According to DFT (LDA), a sheet of PtNiSe2 in R3m (2 layers) (remark: doubtful) has an electron work function of 5.27 eV. At the optB88-vdW level, a sheet of sudovikovite (platinum diselenide) (2L) shows a conduction band minimum below the vacuum level of 4.78 eV. At the DFT (PBEsol) level, cubic Co-Ir compound Co₃Ir in Pm-3m shows an electronic DOS in a window of about ±0.4 eV centered on the Fermi energy of 1.525 states/eV per atom, a near-EF spin polarization of -6.96 % and a largest local magnetic moment (spin contribution) of 1.087 Bohr magnetons. At the r2SCAN0 level, a sheet of monoclinic zinc tungstate (ZnWO₄) in C2/c (2L) shows an ionisation energy of 9.34 eV. According to DFT (PBEsol), monoclinic hafnium titanium tin oxide (Hf₂TiSnO₈) in Cm has a formation energy of -3.02 eV/atom. According to PET-OMAD-S (machine-learned potential), triclinic GaIn₅As₂P₄ in P1 has a B0 of 62 GPa. At the PBE+D3(BJ) level, Hf2ZrSe6 in C2/m shows a theoretical band-gap energy of 0.17 eV. At the DFT (PBE) level, the (1 0 0) tetragonal PbCaB₄C₄ surface in I422 (10.8 Å thick film) shows a conduction band minimum below the vacuum level of 4.05 eV. At the PBE+D3(BJ) level, a sheet of rhombohedral indium gallium sulfide (InGaS₂) in R3m (2L) shows a reciprocal of the direction-averaged inverse hole effective mass of 3.601 mₑ. According to SevenNet-l3i5 (machine-learned potential), rhombohedral indium gallium oxide (InGaO₃) in R-3 has a formation energy of -1.67 eV/atom. According to DFT (PBE), the (110) surface of CsCl-type IrGa in Pm-3m (4.3 Å film) has a ⟨dNN⟩ of 2.657 Å, a film thickness (nucleus to nucleus) of 2.380 Å and a shortest interatomic distance d_min of 2.657 Å. According to DFT (PBE), AuAg in R-3m has a lattice parameter along the a axis of 2.921 Å, a lattice constant c of 14.47 Å, a density of 14.20 g/cm3, a ⟨dNN⟩ of 2.921 Å and a shortest interatomic distance d_min of 2.921 Å.